With HSE06 (relaxed in HSE06) + transition-state theory with r2SCAN prefactors, we obtain for H_i in a-InGaZnO4 (S6 (168-atom structural model)) (remark: a learned potential made the glass; the activation energy is too high, to judge by measurements) a log10 diffusion coefficient (cm²/s) of the defect with charge +1 at T = 100 °C of -19.9, a log10 diffusion coefficient (cm²/s) of the defect with charge +1 at T = 200 °C of -16.1, a log10 diffusion coefficient (cm²/s) of the defect with charge +1 at T = 300 °C of -13.5 and a log10 diffusion coefficient (cm²/s) of the defect with charge +1 at T = 400 °C of -11.8.